MgCaNi₂P₂ (P3̄m1, #164) was studied in WC, where its calculated band gap equals 0.00 eV.